First-principles data

[HSE06] Ga replacing Hf near the interface of an amorphous HfO₂ layer on amorphous In₃GaZn₂O₈, layer: amorphous HfO₂, distance from interface 2: 5.8 Å, bonded atoms: 6 O (remark: one site in one model; this method missed its lab check): one third of the trace of the 17O hyperfine tensor A, atom with the most spin, charge state 0 = -50.0 MHz
[HSE06] In on Hf's site near the interface of amorphous HfO2 on amorphous In2O3, 5.4 Å into the amorphous HfO2 from interface 1, at a site bonded to 7 O (remark: one site in one model; this method missed its lab check): one third of the trace of the 17O hyperfine tensor A, atom with the most spin, charge state 0 = -54.4 MHz